Simulation summary

Compound & Symmetry & Case & Method & Remark & Change in the relaxed work of separation per Pd atom (its segregation energy from the crystal to the new surface, negative if it embrittles) [eV] & Relative change in the relaxed work of separation (from the pure crystal's) [%] \\
\hline
Ru & P6$_3$/mmc & (0001) cleavage with Pd replacing Ru atoms at the fracture plane, 3.95 Pd atoms/nm² (1 per 4 primitive surface cells), charge-neutral supercell, cleaved between atomic layers 2.13 Å apart & r2SCAN+rVV10 on r2SCAN geometries & the same calculation in r2SCAN missed its lab check & -0.93 & -9.0 \\